An In atom (bonded to 6 O; to 5 O without the defect; 2.63 Å from the defect) at interstitial H (charge +1; as a hydroxyl; nearest metals In at 2.6 Å, Zn at 2.7 Å, In at 2.8 Å, Ga at 3.0 Å and In at 3.1 Å) in amorphous InGaZnO4 of low density (5.53 g/cm³) was studied in r2SCAN (remark: not checked against measurements; a learned potential made the glass; without the cell's charged background, about 0.2 eV higher per unit of positive charge; with the core hole its sign may differ), where its initial-state In 1s core-level binding energy shift relative to the In average in the defect-free film equals -0.18 eV and its initial-state ΔBE(In 1s) vs. the same atom without the defect equals 0.12 eV.